DFT results

Q: What does PBEsol, at the excited state's structure give for monoclinic Cs1 La1 P2 S6 (P2$_1$/c)?
A: The depth of Ce³⁺'s 5d level below the conduction band is 0.70 eV.